Simulation summary

At the r²SCAN+D3(BJ) level, a 2D form of Cu2TeBr6 [R-3, rhombohedral] (1L) shows a mean electron mass of 0.43 m_e.
At the PBEsol level, HgZnS2 [I-42d] shows a mean electron mass of 0.07 m_e.
According to rev-vdW-DF2, Bi2SeS3 [Cm, monoclinic] (remark: doubtful) has a mean electron mass of 0.34 m_e.
According to PBEsol, CdHgZn2S3Se [Cm] has a mean electron mass of 0.09 m_e.
According to HSE06, YScIn2N4 [P4mm, tetragonal] has a mean electron mass of 0.34 m_e.
According to LDA, Ca5Bi2O2 [P4/mmm, tetragonal] has a mean electron mass of 0.14 m_e.
At the rev-vdW-DF2 level, a 2D form of CoSI [C2/m, monoclinic] (1L) shows a mean electron mass of 0.99 m_e.
According to HSE06, antifluorite Mg2C has a mean electron mass of 0.26 m_e.
At the PBEsol level, Hg2SiTe4 [I-42m] shows a mean electron mass of 0.09 m_e.
At the HSE06 level, β-Si3N4 shows a mean electron mass of 0.48 m_e. As measured, Si3N4 (amorphous) has an electron mass of 0.5 m_e (film, approximate value).
At the rVV10 level, Mo2SSe2Te [C2/m, monoclinic] shows a mean electron mass of 0.83 m_e.
According to BEEF-vdW, a 2D form of PbO [Pnma, orthorhombic] (1L) has a mean electron mass of 0.34 m_e.